Simulation summary

the gas-phase reaction SnH3(OiPr) → SnH2 + iPrOH was studied in transition-state theory on PBE0-D3(BJ) (remark: not checked against measurements), where its log10 k∞ (s⁻¹) at 200 °C equals -7.3, its log10 k∞ (s⁻¹) at 300 °C equals -3.7 and its log10 k∞ (s⁻¹) at 400 °C equals -1.2.

Within HSE06, substitutional Mg on an Ga site with added H near the amorphous HfO2/amorphous InGa3Zn2O8 interface (in the amorphous InGa3Zn2O8, 2.9 Å away from interface 1) (remark: one site in one model; not checked against measurements) is found to have a reaction energy of passivation with H2 as the atomic reservoir, EF at midgap of amorphous InGa3Zn2O8 (negative if exothermic) of -2.54 eV.

Within PBEsol, the band of the Si-H stretch of SiH bonded to three Si (4 modes per cell) on Si(100)-(2×1), with one NH2 and one H on each dimer, and every NH2 on the same side of the row (1.2 nm² cell) (remark: not checked against measurements) is found to have an absolute IR intensity A per cell (E-field perpendicular to the surface) of 72 km/mol.

Within a collision-limit estimate on ωB97M(2)//PBE0-D3(BJ) with Lindemann falloff, the gas-phase reaction TaBr4 → TaBr3 + Br (remark: not checked against measurements; a ground state's spin is unsure) is found to have an upper bound on the rate constant as log10(k/s⁻¹), 300 °C, 100 Pa N2 of -17.2.

A C atom (in C10H14IrO4; bonded to 3 H and C; one of 4 alike) of the adsorbed product of the step O-H* + Ir(acac)3 → O-Ir(acac)2* + Hacac on α-Al2O3 (0001) (hydroxylated, bridging OH: 15.3 nm⁻²) (at a coverage of 0.73/nm²) was studied in r2SCAN ΔSCF on r2SCAN+rVV10 geometries (remark: not checked against measurements; the product may have lower forms), where its core-level C 1s binding-energy shift (relative to C bonded to 3 H and C in gaseous Ir(acac)3) equals -1.03 eV, its initial-state part of the C 1s shift (relative to C bonded to 3 H and C in gaseous Ir(acac)3) equals -0.36 eV and its final-state (screening) part of the C 1s shift (relative to C bonded to 3 H and C in gaseous Ir(acac)3) equals -0.67 eV.

Within B3LYP-D4/C-PCM, the second transition state in the aqueous cleavage of the Hf-N bond of Hf(OH)3-NHHf(OH)3 (a cluster model of the oxidised surface of a nitride of Hf) by F⁻ (3 further explicit waters, etchant at 1 mol/L, a path on which the metal first binds the new group; at this point: Hf-N breaks) is found to have a d(Hf–N) for the bond to the leaving group of 3.433 Å and an imaginary frequency (absolute value) of 85 cm-1.

Within r2SCAN-D4//ωB97X-D3(BJ), the gas-phase ion-pair formation e⁻ + 2-C5F8 → CF3CF2CCCF2⁺ + F⁻ + e⁻ (parent molecule: octafluoro-2-pentyne) (remark: not checked against measurements) is found to have a minimum energy thermochemically required for the reaction at 0 K of 9.98 eV.

A freestanding 1.1 nm thick membrane with (100) surface orientation, made of cubic Mo (molybdenum) [Im-3m] (slab of 7 atomic layers, ordered F adlayer (10.1 atoms/nm²) on the top surface) was studied in RPBE on rescaled r2SCAN geometries, where its Fermi-level DOS normalized per conductor atom equals 0.824 states/(eV atom).

a free-standing (101) film of 6 cation layers cut from tetragonal (P42/nmc) HfO2 (indexed on a 3.6 × 3.6 × 5.2 Å cell, bare, doped with 1 Zr for Hf per 45 Å² cell, dopants in the second cation layer) was studied in r2SCAN on r2SCAN+rVV10 geometries (remark: not checked against measurements; the doped film is only metastable), where its solution energy (taking up monoclinic ZrO2 and giving off monoclinic HfO2) equals -0.050 eV per Zr and its dopant-induced shift in the vacuum-level step ΔE_vac (dopant side minus far side) equals 0.00 eV.

Within r²SCAN, an O atom (bonded to 2 In and 1 Zn; 2.91 Å from the defect) at interstitial H (charge -1; as H on metal; nearest metals Zn at 1.7 Å, Zn at 1.7 Å, In at 2.7 Å, In at 3.2 Å and Zn at 3.4 Å) in a-InGaZnO (In:Ga:Zn = 2:1:2) (remark: such values missed their lab check; a learned potential made the glass; usually not the lowest form at this charge) is found to have a C_Q (e²qQ/h) of ¹⁷O of -2.79 MHz and a quadrupole asymmetry parameter η of 0.70.

Within r2SCAN+rVV10, an orthorhombic (Pca2_1) ZrO2(001) ferroelectric capacitor with N-terminated MoN(0001) electrodes at zero bias (single-domain film of 8 cation layers, sharp interfaces, MoN (NiAs structure) strained to the film lattice, P relative to cubic fluorite) (remark: the same calculation in HSE06 missed its lab check; the electrode is strained by up to 7.6%; an electrode reconstructed) is found to have a φBn at the interface where P points from the electrode into the film of 1.68 eV, an n-type Schottky barrier with polarisation pointing towards the interface of 3.18 eV, a hole Schottky barrier height with polarization pointing away from the interface of 2.75 eV and a hole SBH at the interface on the head side of the polarization vector of 1.25 eV.

the conversion of adsorbed TiNI2 and adsorbed hydrogen into adsorbed TiNI and adsorbed HI on N/Ti-terminated TiN(100) was studied in rev-vdW-DF2 (remark: this method missed its lab check; only an estimate, as no saddle converged; the top lies below the separated reactants or products), where its activation energy Ea (reference: reactants adsorbed separately) equals 2.21 eV.

an interstitial N2 molecule in a-InGaZnO of composition In:Ga:Zn = 2:1:3 (void-adjacent site, q = 0 geometry: N2 molecule, no metal bond on one N, d(N–Zn) = 2.48 Å for the other, EF = E_CBM, referenced to gas-phase N2) was studied in HISS (remark: a learned potential made the glass; not checked against measurements; without dispersion; one site in one model), where its E_f (q = 0) equals 1.46 eV.

Within LAK on r2SCAN geometries, an O atom (bonded to 4 In; 3.86 Å from the defect) at an O vacancy (charge +2; the missing O was bonded to 3 In; nearest metals In at 2.2 Å, In at 2.2 Å, In at 2.7 Å, In at 3.4 Å and In at 3.6 Å) in a-InGaZnO (In:Ga:Zn = 3:1:1) (remark: such values missed their lab check; a learned potential made the glass; includes a lasting rearrangement of the glass) is found to have a C_Q (e²qQ/h) of ¹⁷O of 1.73 MHz.

Within r²SCAN, the coincidence interface of C54 TiSi2(001) with two sheets of graphene (matched at 1:4 surface cells, rotated by 0.1°, graphene strained by -2.8% and -3.4%, with a the shortest axis and c the longest) (remark: this method missed its lab check; an idealized interface; the partner is strained, as a thick film wouldn't be; a lower structure may exist) is found to have a work of adhesion (W_adh) of 0.07 J/m^2 and a work of separation with each face keeping its interfacial atoms of 0.18 J/m^2.

Within optB88-vdW//rev-vdW-DF2, CH3CH2CH2C* → CH3CH2CHC* + H* on Pt(111) (remark: the same calculation in rev-vdW-DF2 missed its lab check) is found to have a forward barrier Ea,fwd, referenced to the adsorbed reactant of 1.02 eV.

B-Y co-doped wurtzite AlN with 12.5% B and 12.5% Y on the cation sites (stress-free, Al36B6Y6N48 SQS supercell, one configuration) was studied in r2SCAN+rVV10 (remark: this method missed its lab check), where its kt^2 equals 8.8 %.

Within r2SCAN+rVV10, the reaction N-H* + Hf(NMe2)4 → N-Hf(NMe2)3* + HNMe2 (Hf(NMe2)4 = tetrakis(dimethylamido)hafnium) on AlN(0001) with a mixed 3:1 NH2:NH3 termination, one group on every top Al atom (1.00 nm² periodic slab model) (remark: crowded by its periodic images; the polar slab has an unscreened field) is found to have a qB(reacting Hf, TS) from Bader charge analysis of 2.44 e.

Within harmonic free energies on r2SCAN+rVV10//rev-vdW-DF2, H adlayer on the Al-terminated NiAl(100) surface (periodic surface cell of 1.0 square nanometres) (remark: not checked against measurements; rough, and ignores reactions) is found to have an equilibrium adsorbate coverage at 200 °C, p(H2) = 10 Pa of 4.0 per nm², an equilibrium adsorbate coverage at 300 °C, p(H2) = 10 Pa of 1.0 per nm² and an equilibrium adsorbate coverage at 400 °C, p(H2) = 10 Pa of 0.0 per nm².

Within ωB97M-V/SMD//B3LYP-D4 with no outer waters, [MoF4(H2O)2]⁻(aq) (octahedral, spin multiplicity 4) is found to have an orbital energy of the HOMO of -7.294 eV, an energy of the lowest unoccupied molecular orbital (which may be diffuse) of 0.709 eV, a gas-to-solution transfer energy (continuum solvent model) of -422.3 kJ mol⁻¹ and a dipole moment μ about the centre of mass of 16.51 D.

An aluminum-for-indium substitution (Al_In) in bixbyite indium sesquioxide (6-fold O-coordinated In site, mean distance 2.19 Å, total magnetic moment 1 μB for q = +1 and 0 μB for q = 0, metastable configuration for q = 0) was studied in r²SCAN (remark: this method missed its lab check), where its (1+/0) charge transition level above the VBM equals 0.02 eV and its (1+/0) charge transition level below the CBM equals 1.65 eV.

the CH3OH* + Cl* → CH3O* + HCl* step on the (111) surface of Ni was studied in r2SCAN+rVV10//rev-vdW-DF2 (remark: not checked against measurements), where its reaction energy relative to isolated adsorbed species, without coadsorbate interactions equals 1.14 eV.

The reaction Si2Cl6 → Si2Cl3* + Cl* + Cl* + Cl* (in which further bonds part too) on bare (110) face of tungsten (cell footprint 1.13 nm², gas pressure set to 10 Pa) was studied in transition-state theory on r2SCAN+rVV10 (remark: this method missed its lab check on sticking probabilities; a lower, reacted state exists), where its Arrhenius activation energy of the surface reaction starting from the adsorbed state at 250 °C equals 0.12 eV, its log10(ν / s⁻¹) of the reaction out of the adsorbed state at 250 °C equals 12.3, its base-10 logarithm of the unimolecular rate constant from the adsorbed state in s⁻¹ at 250 °C equals 11.1 and its base-10 logarithm of the reactive sticking coefficient, 250 °C equals 0.0.

Within ωB97X-D3(BJ), the gas-phase addition Nb((CH3)3CN)(N(CH3)2)3 + SiH4 → NbH(SiH3NC(CH3)3)(N(CH3)2)3 is found to have a r(Si···H) in the product (cleaved bond) of 4.85 Å, a Mayer bond order of the broken Si-H bond in the product of 0.00, a length of the newly formed Nb–H bond in the product of 1.73 Å, a product Mayer bond order for the newly created Nb–H bond of 0.91, a length of the newly formed Si–N bond in the product of 1.71 Å and a product Mayer bond order for the newly created Si–N bond of 1.06.